First-principles data

amorphous In-Ga-Zn oxide (In:Ga:Zn = 1:3:6), O atom (bonded to 1 Ga and 3 Zn; 2.79 Å from the defect) at interstitial H (charge -1; as H on metal; nearest metals Zn at 1.6 Å, Zn at 1.8 Å, Zn at 2.6 Å, Ga at 2.9 Å and Ga at 3.4 Å)
functional: DFT-r2SCAN
remark: not checked against measurements; a learned potential made the glass; usually not the lowest form at this charge; includes a lasting rearrangement of the glass; without the cell's charged background, about 0.2 eV higher per unit of positive charge; with the core hole its sign may differ
initial-state O 1s core-level shift (CLS) from the mean O binding energy in the defect-free film: -0.32 eV
initial-state chemical shift of the O 1s XPS binding energy from the same atom's defect-free value: -0.12 eV

amorphous InGaZnO4, reaction Zn-O + NH3 → Zn-NH2 + H-O of one molecule with one Zn-O bond, at one 1.97 Å bond picked for a low transition state, with the attacked Zn bonded to 5 O, and the leaving O to 2 Zn, 1 Ga and 1 In at angles of 91°, 104° and 148° to the bond
functional: r2SCAN+rVV10
remark: this method missed its lab check on reaction energies; a learned potential made the glass; other bonds change too; the search is unsure in glasses with a metal; the attacked bond doesn't fully break; includes a lasting rearrangement of the glass
energy of the product minus that of the free molecule plus the empty glass: -0.32 eV

SiO2 on 4H-SiC(1-100), O atom (bonded to 3 Si at 1.83 to 1.85 Å; 4.0 Å from the defect's centre; 1.3 Å into the 4H-SiC from the interface) at interstitial C (charge +2; 1.6 Å into the amorphous SiO2 from the interface) in a stack
functional: PBEsol ΔSCF on HSE06 geometries
remark: atoms' shifts narrowly missed their lab check; one small model of the interface; includes a wider rearrangement of the stack; atoms move off their sites
ΔE$_{B}$(O 1s) relative to the same atom in the defect-free system: 2.26 eV
initial-state part of the defect-induced O 1s BE shift (same atom, with vs. without the defect): 2.58 eV
final-state component of the O 1s CLS vs. the same atom in the defect-free cell: -0.32 eV

clean amorphous Al$_{2}$O$_{3}$, C atom (in CH3; bonded to 3 H, and to Al of the surface) of reacted GaMe3 (split into C2H6Ga (on O) and CH3 (on Al)), coverage 0.90 per nm²
functional: PBEsol ΔSCF on r2SCAN+rVV10 geometries
remark: not checked against measurements; one small patch, and a learned potential made the glass; other products may be lower
C 1s core-level shift relative to C bonded to 3 H and Ga in gas-phase GaMe3: -0.79 eV

tetragonal (P4mm) PbZr$_{0.5}$Ti$_{0.5}$O$_{3}$(001) sandwiched between short-circuited Ir(001) electrodes, 16 cation planes thick, ending in (Zr,Ti)O2 below and PbO above, ordered alloy, fcc Ir strained to fit the film, abrupt single-domain model
functional: PBEsol on r2SCAN+rVV10 geometries
remark: not checked against measurements; a band edge is near the Fermi level in r2SCAN+rVV10, so carriers may spill into the film
ΔΦ$_{Bn}$ (mean of top and bottom interfaces, up minus down polarization): 0.40 eV

a-GaZnO (Ga:Zn = 1:5), Zn atom (with a share of the trapped electrons; neighbours O at 1.97, 2.12 and 2.18 Å; nearest metal Zn at 2.46 Å; 1.78 Å from the defect) at an O vacancy holding one H (charge -1; as H on metal; the missing O was bonded to 4 Zn; nearest metals Zn at 1.6 Å, Zn at 1.8 Å, Zn at 2.1 Å, Zn at 2.3 Å and Zn at 3.1 Å)
functional: LAK on r2SCAN geometries
remark: such values missed their lab check; a learned potential made the glass; it may ionize in a larger cell; metals trap two of the electrons, and in HSE06 such forms are almost never as stable as charge +1
⁶⁷Zn quadrupole coupling C_Q (eQV_zz/h): -29.6 MHz
EFG asymmetry parameter η: 0.43

BiSbTe$_{3}$ in P2/m, monoclinic, Fe substitutional on Bi (Fe$_{Bi}$), an ordered alloy, with the pure elements as reservoirs
functional: r2SCAN+rVV10 with HSE06 band edges
remark: an unsure finite-size correction; not checked against measurements
midgap formation energy: 0.97 eV
q minimizing the formation energy E$_{f}$(q) at E$_{F}$ = E$_{g}$/2 above the VBM: -1 e

α-quartz SiO$_{2}$, vacancy-F pair (v$_{O}$–F$_{O}$), net spin 1 μB at charge +2 and 0 μB at charge +1, in a metastable form at charge +1
functional: HISS
remark: one charge is never the lowest (negative U); the pair isn't bound at some charges; such values missed their lab check
emission linewidth at 0 K for electron capture by the +2 charge state: 0.70 eV
full width at half maximum of the emission band at 0 K for hole capture at charge +1: 0.62 eV

6-fold site of α-AlF$_{3}$(01$\bar{1}$2), reaction Al(Me2amd)2* + F* → Al vacancy + AlF(Me2amd)2(g) (Me2amd = N,N'-dimethylacetamidinate) at a top Al atom (originally bonded to 6 F), 1.92 nm² cell
functional: r2SCAN+rVV10
remark: not checked against measurements; a state may be metastable
desorption energy (E$_{des}$) of the etch product: 5.22 eV

reaction SiH3Cl* → SiH2Cl* + H* on Si-terminated CoSi2(111) precovered with 2.7 Me-amd per nm², 1.49 nm² cell, Me-amd: N,N'-dimethylacetamidinate
functional: optB88-vdW//rev-vdW-DF2
remark: the same calculation in rev-vdW-DF2 missed its lab check on clean surfaces' barriers; the layer has a lower arrangement that the search missed; DFT didn't follow the whole path
forward activation barrier from the adsorbed reactant: 0.29 eV

reaction (CH3)2NNH2* → N(CH3)2* + NH2* on Ru(0001) precovered with 1.3 hfac per nm², 1.59 nm² cell, hfac: hexafluoroacetylacetonate
functional: RPBE//rev-vdW-DF2
forward activation barrier from the adsorbed reactant: 0.52 eV

vacant N site near the boundary between Si$_{3}$N$_{4}$ and GaN(1$\bar{1}$00), 1.3 Å into the amorphous Si3N4 from interface 2, at a site bonded to 3 Si
functional: TASK
remark: one site in one model; a metastable level in HSE06; the defect moves or rebonds away from this site; not converged with the cell's size; the same calculation in HSE06 missed its lab check
energy of the +3/+2 transition level relative to the valence-band edge of GaN: 1.68 eV
energy of the +2/+1 transition level relative to the valence-band edge of GaN: 1.43 eV

RuO2 in P42/mnm, S trapped at a vacancy of Ru
functional: RPBE on rescaled r2SCAN geometries
remark: not checked against measurements; run without spin, though r2SCAN would give the crystal moments
base-10 logarithm of the number of vacancies per host atom needed to bind half of the sulfur atoms at 100 °C: -50.4
base-10 logarithm of the number of vacancies per host atom needed to bind half of the sulfur atoms at 400 °C: -28.3
base-10 logarithm of the number of vacancies per host atom needed to bind half of the sulfur atoms at 800 °C: -18.0

F-terminated Ge(111) with one F per top-layer Ge atom, etch step Cl2(g) → Cl (on its neighbour Ge) + Cl (on the site's own Ge), with the surface's Ge-Ge (the named bond) parted (the first reaction of Cl2 near the Ge-Ge back bond of (*Ge)2GeF2; once the site has reacted with 1 F2), 1.25 nm² cell
functional: transition-state theory on HSE06-D3(BJ)//r2SCAN+rVV10
remark: r2SCAN+rVV10 missed its lab check on barriers; an adsorbed atom starts beneath the surface; another bond may react more easily
base-10 logarithm of the forward rate per unoccupied site in s⁻¹, from the gas at 1 Torr, 25 °C: -11.3
base-10 logarithm of the forward rate per unoccupied site in s⁻¹, from the gas at 1 Torr, 250 °C: -5.4
base-10 logarithm of the forward rate per unoccupied site in s⁻¹, from the gas at 1 Torr, 600 °C: -2.1
log10 of the rate constant (s⁻¹) from the adsorbed state at 25 °C: -4.3
log10 of the rate constant (s⁻¹) from the adsorbed state at 250 °C: 2.7

hcp Co in P63/mmc, Au migration by the vacancy mechanism, path: the lowest for long-range travel, on Co's site, paired with a vacancy of Co
functional: RPBE
remark: a rival form or path lies close; this method missed its lab check
ΔV$_{m}$ (> 0 if the migration barrier rises under compression): 1.9 Å3
strain derivative of the migration barrier for biaxial strain in the (001) plane (tensile positive): -23 meV/%
minimum strain derivative of the migration barrier over orientations, uniaxial stress along [100] (tensile strain positive): -41 meV/%
max. dE_m/dε over orientations (uniaxial stress ∥ [100], tensile ε > 0): 47 meV/%

the reaction SiH2I2* → SiH2I* + I* on Ru/Si-terminated CsCl-type RuSi(110) precovered with 7.2 Cl per nm², 0.97 nm² cell
functional: harmonic transition-state theory on RPBE//rev-vdW-DF2
remark: the layer rearranges into a higher form than its reference, and a lower one may exist; an adsorbed state may be short-lived; the surface itself rearranges; only an estimate, as no saddle converged; the reactant is unbound in this method, so this means little
log10 of the forward rate constant in s⁻¹ at 200 °C: 3.0
log10 of the forward rate constant in s⁻¹ at 300 °C: 4.6
log10 of the forward rate constant in s⁻¹ at 400 °C: 5.7

cubic Y$_{2}$O$_{3}$ in Ia$\bar{3}$, cubic, Ge-Al pair (Ge$_{Y}$–Al$_{Y}$), charge +1, C1 symmetry
functional: RPBE at r2SCAN's lattice
average distance between the defect Al atom and 2 neighboring O atoms: 1.871 Å

TiO$_{2}$ in non-crystalline form, reaction Ti-O + H2S → Ti-SH + H-O of one molecule with one Ti-O bond, at one 1.88 Å bond picked for a low transition state, with the attacked Ti bonded to 6 O, and the leaving O to 3 Ti at angles of 94° and 131° to the bond
functional: PBE0-D3(BJ) on r2SCAN+rVV10 geometries
remark: the same calculation in r2SCAN+rVV10 missed its lab check on reaction energies; a learned potential made the glass; other bonds change too; the search is unsure in glasses with a metal; the attacked bond doesn't fully break; includes a lasting rearrangement of the glass
energy of the product minus that of the free molecule plus the empty glass: 0.07 eV

gaseous Ru(vtms)(CO)4, name: tetracarbonyl(vinyltrimethylsilane)ruthenium
functional: binary-encounter-Bethe (BEB) theory on Hartree-Fock orbitals with an ωB97M-V threshold
remark: not checked against measurements
Maxwellian EII rate coefficient at kT_e = 2 eV: 7.4e-16 m³/s
Maxwellian EII rate coefficient at kT_e = 3 eV: 5.4e-15 m³/s
Maxwellian EII rate coefficient at kT_e = 5 eV: 3.5e-14 m³/s
Maxwellian EII rate coefficient at kT_e = 10 eV: 1.9e-13 m³/s

aqueous cleavage of the Ti-N bond of Ti(NH2)3-NHTi(NH2)3 (a cluster model of a nitrogen-rich nitride of Ti) by HF with H3O⁺, 3 further explicit waters, etchant at 1 mol/L, its parts already together, a path on which the metal first binds the new group
functional: PBE0-D3(BJ)/SMD//B3LYP-D4
remark: this method missed its lab check; includes the metal's uptake of water; the metal may hold too few waters; forms with a further bridge, which can be much lower, were left out
free energy at 25 °C of the intermediate with the bond unbroken and a new non-aqua ligand on the metal centre, relative to the isolated reactants: -547.8 kJ/mol
ΔG(isolated reactants → transition state 2) for cleavage of the Ti–N bond at 25 °C: -503.2 kJ/mol

tetragonal (P42/nmc) Hf0.5Zr0.5O2 with Ga on 9.38% of the cation sites and P on 9.38% of the cation sites, stress-free, one quasi-random Hf13Zr13Ga3P3O64 cell
functional: DFT (LDA)
remark: not checked against measurements; the tetragonal cell is distorted, and is tetragonal only on average
calculated energy band gap (counting any defect levels): 3.69 eV

aqueous conversion of [Co(C2HO4)(H2O)5]²⁺ (octahedral, singlet, ligand bound by 1 carboxyl O, protonated at carboxyl O) to [Co(C2H2O4)(OH)(H2O)3]²⁺ (octahedral, quintet, ligand bound by 2 carboxyl O, protonated at carboxyl O ×2), balanced by liquid water; ligand, in any protonation state: oxalate
functional: r2SCAN-D4/SMD//B3LYP-D4 with no outer waters
remark: not checked against measurements
ΔG° at 25 °C: 50.9 kJ/mol

GaN(0001) with 0.75 ML Cl (relative to top-layer Ga), ligand transfer Cl* + Hhfac → hfac* + HCl, which hands hfac to a top Ga atom (originally bonded to 3 N and 2 Cl), 1.05 nm² cell
functional: transition-state theory on r2SCAN+rVV10
remark: this method missed its lab check on barriers; a higher saddle may lie on the way; a lower path may exist; the polar slab has an unscreened field
log10 of the rate constant (s⁻¹) from the adsorbed state at 150 °C: -1.5
log10 of the rate constant (s⁻¹) from the adsorbed state at 250 °C: 1.0
log10 of the rate constant (s⁻¹) from the adsorbed state at 350 °C: 2.8

monoclinic HfO$_{2}$ in P2$_{1}$/c, monoclinic, Cd substitutional on Hf (Cd$_{Hf}$), charge -1, spin 1/2, about C1 symmetry, nucleus: Hf with 7 O at 1.98 to 2.31 Å, 4.69 Å from the atom with the most spin
functional: r2SCAN on HSE06 geometries
remark: this charge is never the stable one
∫(ρ↑ − ρ↓) dV over the atom's Voronoi cell: 0.002 electrons